Compound  System  Method  Result
gaseous InOF  name: fluorooxoindium  ωB97M-V//ωB97X-D3(BJ)  In 5s character of the excess-electron orbital in the relaxed anion 53 %; In 5p character of the excess-electron orbital in the relaxed anion 18 %; O 2p character of the excess-electron orbital in the relaxed anion 12 %; F 2p character of the excess-electron orbital in the relaxed anion 10 %; proportion of the additional electron's orbital in the relaxed negative ion not described by the free atoms' occupied shells 7 %; root-mean-square radius of the excess electron's orbital at the optimized anion geometry 1.9 Å
gaseous InCl(OEt)  name: chloro(ethoxo)indium  ωB97M-V//ωB97X-D3(BJ)  In 5s character of the excess-electron orbital in the relaxed anion 45 %; In 5p character of the excess-electron orbital in the relaxed anion 19 %; O 2p character of the excess-electron orbital in the relaxed anion 15 %; Cl 3p character of the excess-electron orbital in the relaxed anion 13 %; root-mean-square radius of the excess electron's orbital at the optimized anion geometry 2.1 Å
gaseous InCl(NH2)2  name: diamidochloroindium  ωB97M-V//ωB97X-D3(BJ)  In 5s character of the excess-electron orbital in the relaxed anion 33 %; In 5p character of the excess-electron orbital in the relaxed anion 27 %; N 2p character of the excess-electron orbital in the relaxed anion 20 %; Cl 3p character of the excess-electron orbital in the relaxed anion 7 %; proportion of the additional electron's orbital in the relaxed negative ion not described by the free atoms' occupied shells 9 %; root-mean-square radius of the excess electron's orbital at the optimized anion geometry 2.1 Å
gaseous InCl2(Me-amd)  name: dichloro(N,N'-dimethylacetamidinato)indium  ωB97M-V//ωB97X-D3(BJ)  In 5s character of the excess-electron orbital in the relaxed anion 38 %; In 5p character of the excess-electron orbital in the relaxed anion 24 %; Cl 3p character of the excess-electron orbital in the relaxed anion 19 %; N 2p character of the excess-electron orbital in the relaxed anion 8 %; proportion of the additional electron's orbital in the relaxed negative ion not described by the free atoms' occupied shells 5 %; root-mean-square radius of the excess electron's orbital at the optimized anion geometry 2.2 Å
gaseous In(OAc)2  name: bis(acetato)indium  ωB97M-V//ωB97X-D3(BJ)  In 5s character of the excess-electron orbital in the relaxed anion 50 %; O 2p character of the excess-electron orbital in the relaxed anion 25 %; In 5p character of the excess-electron orbital in the relaxed anion 18 %; root-mean-square radius of the excess electron's orbital at the optimized anion geometry 2.1 Å
gaseous InMe(hfac)  name: (hexafluoroacetylacetonato)(methyl)indium  ωB97M-V//ωB97X-D3(BJ)  In 5s character of the excess-electron orbital in the relaxed anion 32 %; C 2p character of the excess-electron orbital in the relaxed anion 29 %; In 5p character of the excess-electron orbital in the relaxed anion 28 %; C 2s character of the excess-electron orbital in the relaxed anion 4 %; root-mean-square radius of the excess electron's orbital at the optimized anion geometry 2.1 Å
gaseous InCl2(NSi2H6)  name: dichloro(disilylamido)indium  ωB97M-V//ωB97X-D3(BJ)  In 5s character of the excess-electron orbital in the relaxed anion 37 %; In 5p character of the excess-electron orbital in the relaxed anion 25 %; Cl 3p character of the excess-electron orbital in the relaxed anion 21 %; N 2p character of the excess-electron orbital in the relaxed anion 7 %; proportion of the additional electron's orbital in the relaxed negative ion not described by the free atoms' occupied shells 6 %; root-mean-square radius of the excess electron's orbital at the optimized anion geometry 2.1 Å